Calculated properties

Within r2SCAN, TiScSi [P4/nmm] is found to have a unit cell dimension a of 3.883 Å, a lattice parameter c of 7.211 Å, a crystal density of 3.694 g/cm^3, a mean distance to the closest neighbouring atom of 2.729 Å and an average bond length from Si to its 9 closest atoms of 2.764 Å.
Within r2SCAN, Al2GaSb3 [Imm2] is found to have a shear modulus (VRH average) of 32.94 GPa, a Hill Young's modulus EH of 82.40 GPa, a Poisson's ratio (Voigt–Reuss–Hill average) of 0.251, a HV (empirical estimate) of 4.974 GPa and a polycrystalline longitudinal sound velocity of 4.635 km/s.